Calculations on F on O's site in anti-CdCl2-type Cs2O [R-3m] with DD-RSH-CAM yield a (0/+1) CTL above the VBM of 3.38 eV and a (0/+1) CTL below the CBM of 0.05 eV.